Task: estimate the PW91 result for monoclinic scandium indium nitride (Sc<sub>5</sub>In<sub>2</sub>N<sub>7</sub>) (C2/m, monoclinic) ((001) in-plane biaxial strain of -0.75%).
Answer: electron effective mass 0.39 m_e

Task: estimate the GFN1-xTB (tight binding) result for AlB3N4 (P-4m2).
Answer: electron effective mass 1.90 m_e

Task: estimate the r2SCAN+rVV10 result for TaTi2Se6 (C2/m).
Answer: density 6.259 g/cm³, mean distance to the nearest neighbour 2.554 Å, lattice constant a 18.34 Å, lattice constant b 3.527 Å, lattice constant c 6.155 Å and β of the conventional cell 90.06 °

Task: estimate the DFT (PBEsol) result for rhombohedral potassium lithium niobium oxide (KLiNb<sub>2</sub>O<sub>6</sub>) (R3, rhombohedral).
Answer: formation energy -2.6 eV/atom